[r2SCAN] AlCu4Sr (Cmmm), (010) slab: surface energy per unit area = 1.11 J/m2
[r2SCAN+rVV10] COS (R3m), (11-20) slab: surface energy per unit area = 0.09 J/m2
[r2SCAN] CaSrBaH4Br2 (P4/nmm), (103) slab: surface energy per unit area = 0.35 J/m2
[r2SCAN] Al2LaN3 (Cmc2_1), (100) slab: surface energy per unit area = 1.42 J/m2